Simulation summary

An In atom (neighbours O at 2.14, 2.16, 2.24, 2.27, 2.32 and 2.35 Å; nearest metal Zn at 3.15 Å; 3.85 Å from the defect) at an O vacancy (charge +1; the missing O was bonded to 1 In and 3 Ga; nearest metals Ga at 2.0 Å, Ga at 2.3 Å, Ga at 2.4 Å, In at 2.5 Å and Ga at 3.7 Å) in am-InGaZnO₄ was studied in HSE06 on r2SCAN geometries (remark: not checked against measurements; a learned potential made the glass; it may ionize in a larger cell; this method's Ga and In couplings were 30 to 70% too small in two measured radicals; the isotropic part lacks core polarization; this form is never the stable one in HSE06), where its ¹¹⁵In Fermi contact hyperfine coupling equals 86.1 MHz, its ¹¹⁵In HFCC (smallest-magnitude principal component) equals 85.5 MHz, its principal ¹¹⁵In hyperfine coupling constant of intermediate magnitude equals 86.0 MHz and its ¹¹⁵In hyperfine coupling tensor principal component (largest in magnitude) equals 87.0 MHz.